DFT results

We ran DFT-PBEsol on Co6HfZr2Si6 in C2/m (-1.6% biaxial strain in the (001) plane) and found that its calculated bandgap is 0.00 eV.
When tetragonal CuInO in P4322 (P = 3 GPa) is calculated with DFT-r2SCAN, the calculated bandgap is 0.00 eV.